Compound & System & Functional & Remark & Result \\
\hline
bare Ru(0001) & bis(2,4-dimethylpentadienyl)ruthenium adsorbed on a full inhibitor layer of (dimethylamino)trimethylsilane (bound by SiMe3(NMe2) → SiC5H14N* + ½ H2; 1.9 per nm²), less one molecule per cell,, 1.57 nm² cell & transition-state theory on r2SCAN+rVV10 & not checked against measurements; the inhibitors move aside, over an unknown barrier; with estimated vibrations & Arrhenius activation energy of molecular desorption (250 °C) 2.44 eV; log10 of the prefactor of molecular desorption in s⁻¹ (250 °C) 19.7; log10 of the rate constant of molecular desorption in s⁻¹ (150 °C) -9.4; log10 of the rate constant of molecular desorption in s⁻¹ (250 °C) -3.8; log10 of the rate constant of molecular desorption in s⁻¹ (350 °C) 0.0 \\
GdScO$_3$ perovskite & (001) film at +2% biaxial strain, space group P21/m, pseudocubic axes a ≤ b & DFT (LDA) & the same calculation in r2SCAN+rVV10 missed its lab check; r2SCAN+rVV10 missed a lab check of how strain shifts anatase's soft mode & soft-mode frequency along a 172 cm-1; soft-mode frequency along b 129 cm-1; soft-mode frequency along c 172 cm-1; soft-mode share of the ionic permittivity along a 0.31; soft-mode share of the ionic permittivity along b 0.49; soft-mode share of the ionic permittivity along c 0.20 \\
a free-standing (001) film of 6 cation layers cut from polar orthorhombic (Pca21) ZrO2 & polar axis c, with 1 H2O taken up on each face per 27 Å² cell, faces named by its polarization as cut & HSE06 on r2SCAN+rVV10 geometries & not checked against measurements & energy of the crystal that it was cut from relative to the bulk monoclinic (P21/c) phase 62.7 meV per cation \\
amorphous Ru$_{72}$B$_{28}$ with one Ru atom replaced by Al & mean over sites & RPBE on r2SCAN geometries & not checked against measurements; a learned potential made the glass; sites were chosen for an easy hop of the host's atom & barrier to hop into a neighbouring Ru vacancy 0.29 eV \\
a single Rh adatom on Si(100)-(2×1), with one Cl on each dimer atom & including any reaction with the surface & rev-vdW-DF2 & the same calculation in r2SCAN+rVV10 missed its lab check; an atom lies within the surface; it reacts with the surface, and a lower structure may well be missing & binding energy against the free atom (positive if bound) 5.21 eV \\
Si–Si scission by aqueous N(CH$_3$)$_4$⁺/OH⁻ in Si(OH)$_3$-SiH$_3$ (Si cluster model) & 3 further explicit waters, etchant at 1 mol/L, its parts already together, associative path & r2SCAN-D4/SMD//B3LYP-D4 & this method missed its lab check & Gibbs energy of the product complex relative to the separated reactants (25 °C) -122.9 kJ/mol \\
isolated neutral Cu–Sr atom pair & lowest electronic state found, the interaction energy over the bare nuclei's repulsion & scalar-relativistic r2SCAN & not checked against measurements & screening function (0.6 Å apart) 0.0376; screening function (0.7 Å apart) 0.0243; screening function (0.8 Å apart) 0.0157; screening function (0.9 Å apart) 0.0104; screening function (1 Å apart) 0.00715; screening function (1.1 Å apart) 0.00496 \\
intermediate in the aqueous cleavage of the Si-O bond of Si(CH3)-O at a corner of the cage Si4O6, whose other corners bear H (a cluster model of a low-k organosilicate) by H3PO4 & 3 further explicit waters, etchant at 1 mol/L, associative path; at this point: adduct & ωB97M-V/SMD//B3LYP-D4 & - & Si-O Wiberg bond order (bond to the leaving group) 0.64; intrinsic atomic orbital charge on the central Si 1.75 e; intrinsic atomic orbital charge on the leaving O -0.99 e \\